Computed values

2H-AlP | GGA-PBEsol | average volume per atom: 20.5 Å3/atom
Ni$_3$Cu$_3$Sn$_2$ (Pmm2, no. 25), under 2 GPa | SCAN | mean density of states in a window of roughly ±0.2 eV centred on E$_F$: 0.513 states/eV per atom
CoAg (R-3m, no. 166) | LDA | formation energy: 0.50 eV per atom
TbYAl$_4$ (P6/mmm, no. 191) | GGA-PBE | magnetization M: 1.01 μ_B/atom
W$_4$Se$_5$Te$_3$ (Cm, no. 8) | optB88-vdW | average volume per atom: 23.7 Å3/atom
AlSb | PBEsol+D3(BJ) | Hill shear modulus: 29.45 GPa | VRH Young's modulus: 75.55 GPa | elastic stiffness coefficient c$_{11}$: 84.63 GPa | elastic stiffness coefficient c$_{12}$: 44.69 GPa | elastic stiffness coefficient c$_{44}$: 38.20 GPa; vs measured: shear modulus 32.5 GPa (isotropic average), Young's modulus 83 GPa (polycrystal, 298 K), C11 89.4 GPa (300 K), C12 44.2 GPa (single crystal, 298 K, adiabatic), C44 41.5 GPa (single crystal, 298 K, adiabatic)
HfZrO$_4$ (Cmmm, no. 65), +3% [100] uniaxial strain | GGA-PBEsol | calculated smallest direct gap: 3.449 eV
ZrSSe, two-dimensional (2D) nanosheet | MS2 | EA: 5.16 eV